First-principles data

DFT-HSE06 gives Pb₄S₃SnTe₂ (Imm2) a volume of 29.8 Å³ per atom.
WC predicts that ordered Si₀.₅Ge₀.₅ (P3̄m1) (-0.75% biaxial strain in the (0001) plane) has a volume of 21.1 Å³ per atom.
DFT-PBEsol predicts that the strontium hafnium telluride Sr₂HfTe₄ (Pbam) has a volume of 33.6 Å³ per atom.
DFT-PBEsol predicts that intermetallic AgCuAl₂ (I4/mmm) has a volume of 14.7 Å³ per atom.